When the reaction O-GaMe2* → O-Ga(CH2)* + CH4 (hydrogen transfer between ligands; following O-H* + GaMe3 → O-GaMe2* + CH4; the grafted Ga is bonded to one O and one OH of the surface) on silanol-terminated SiO2(101) in the α-cristobalite structure, αOH = 4.9 OH/nm² (single silanols only) (periodic surface cell, 1.63 nm²) is calculated with r²SCAN+rVV10 (remark: not checked against measurements; a lower path may exist), the reaction barrier is 3.71 eV.
We ran r²SCAN+rVV10 on the reaction B2H6 → B2H5* + H* (opening one of the surface's Si-Si bonds) on Si(100)-(2×1) with H-Si-Si-H surface dimers (one H per dimer atom) (simulation cell cross-section 1.18 nm²) (remark: this method missed its lab check on barriers; a lower path may exist) and found that its transition-state energy relative to the adsorbed state is 2.99 eV and its ETS relative to the separated reactants is 2.80 eV.
We ran r²SCAN+rVV10 on the reaction Mo(C6H6)2 → Mo(C6H6)* + C6H6 on amorphous Al2O3 film surface with an areal OH density of 7.2/nm² (simulation cell cross-section 1.11 nm²) (remark: this method missed its lab check on barriers; a higher saddle may lie on the way; a lower path may exist; one patch of a glass that a learned potential made; the slab has a lower form) and found that its transition-state energy relative to the adsorbed state is 1.83 eV.
When the reaction Ru(EtCp)2 → Ru(EtCp)* + EtCp* (Ru(EtCp)2 = bis(ethylcyclopentadienyl)ruthenium) on hydroxylated m-ZrO2(-111) with 4.5 bridging OH/nm² (simulation cell cross-section 1.33 nm²) is calculated with r²SCAN+rVV10 (remark: this method missed its lab check on barriers; the saddle may be that of another motion), the transition-state energy relative to the adsorbed state is 2.46 eV and the ETS relative to the separated reactants is 1.37 eV.
When the reaction MoO2Br2 → MoO2Br* + Br* on amorphous TiO2 film surface with an areal OH density of 4.1/nm² (simulation cell cross-section 1.46 nm²) is calculated with HSE06-D3(BJ)//r²SCAN+rVV10 (remark: r2SCAN+rVV10 missed its lab check on barriers; one patch of a glass that a learned potential made; the saddle may be that of another motion), the transition-state energy relative to the adsorbed state is 0.04 eV and the ETS relative to the separated reactants is -1.28 eV.
We ran r²SCAN on r²SCAN+rVV10 geometries on the reaction Si-N + NH3 → Si-NH2 + H-N of one molecule with one Si-N bond in Si3N4 with an amorphous structure (one representative bond, d(Si–N) = 1.74 Å, forming ∠Si–N–Si = 118° and 124°, attacked Si bound to 4 N, leaving N to 3 Si) (remark: barely checked against measurements; a learned potential made the glass; other bonds change too; probably about 0.2 eV too low, to judge by coupled cluster on molecules; the highest of 2 saddles; includes the molecule's move from another atom, where it may react more easily; the attacked bond doesn't fully break; a higher saddle may lie on the way) and found that its barrier height from the molecule's lowest-energy configuration adjacent to the bond is 1.42 eV.
When the ligand transfer F* + BBr3 → Br* + BFBr2, which hands Br to a top Hf atom (originally bonded to 5 F and 3 O) on F-terminated m-HfO2(-111) (18.3 F nm⁻²) (1.31 nm^2 surface supercell) is calculated with ωB97M-V//r²SCAN+rVV10 (remark: r2SCAN+rVV10 missed its lab check on barriers; a lower path may exist; a surface atom is also pulled from its site; the starting site has a lower form; the surface is metastable, as it has a lower form), the intrinsic barrier from the adsorbed state is 0.92 eV, the transition state energy with respect to the separated reactants is 0.44 eV and the reverse barrier height referenced to the adsorbed products is 0.65 eV.
We ran r²SCAN+rVV10 on the reaction CH3O3S* + H2O → MeSO3H + OH* at a full inhibitor layer of methanesulfonic acid (bound by MeSO3H → CH3SO3* + ½ H2; 6.1 per nm²) on pristine W(110) (simulation cell cross-section 1.48 nm²) (remark: this method missed its lab check on layers' densities and losses; a higher saddle may lie on the way; a lower path may exist; includes a rearrangement of the surface; the top comes before the co-reactant splits) and found that its transition-state energy relative to the adsorbed state is 1.93 eV.
We ran r²SCAN+rVV10 on the reaction aniline → NHPh* + H* (by N-H scission, opening one of the surface's Si-Ge bonds) on hydrogen-passivated Si0.5Ge0.5(100)-(2×1) surface with a single H on every dimer atom (simulation cell cross-section 1.22 nm²) (remark: this method missed its lab check on barriers; one random arrangement of the alloy) and found that its transition-state energy relative to the adsorbed state is 0.90 eV and its ETS relative to the separated reactants is 0.50 eV.
When the reaction Hf(OiPr)4 → C12H27HfO4* + H* (by C-H scission; Hf(OiPr)4 = tetraisopropoxohafnium) on pristine Ru(0001) (simulation cell cross-section 1.57 nm²) is calculated with r²SCAN+rVV10 (remark: this method missed its lab check on barriers), the transition-state energy relative to the adsorbed state is 0.70 eV and the ETS relative to the separated reactants is -2.80 eV.
We ran rev-vdW-DF2//r²SCAN+rVV10 on the reaction OH* + MeSO3H → O3SMe* + H2O (surface group's replacement) on MgO(111) hydroxylated to 13.1 bridging OH per nm² (periodic surface cell, 0.91 nm²) (remark: not checked against measurements; a higher saddle may lie on the way; a lower path may exist; the saddle covers only a later part of the step; the saddle may be that of another motion) and found that its activation barrier relative to the start of the reaction pathway is 0.79 eV, its ETS relative to separated reactants is -0.74 eV and its Ea,rev (from an intermediate) is 0.80 eV.
When the reaction O-H* + MoO2Cl2 → O-MoO2Cl* + HCl (first ligand exchange) on 4H-SiC(0001), with one OH on each top Si atom (0.98 nm² cell) is calculated with HSE06-D3(BJ)//r²SCAN+rVV10 with a ωB97M-V cluster correction (remark: r2SCAN+rVV10 missed its lab check on barriers; a higher saddle may lie on the way; on the hexagonally stacked one of this polytype's two terraces), the forward reaction barrier from the adsorbed state is 0.74 eV, the ETS relative to separated reactants is 0.24 eV, the Eb,rev referenced to the adsorbed products is 1.11 eV and the ΔE‡_overall, largest rise from any state to a subsequent one, desorption step included is 0.74 eV.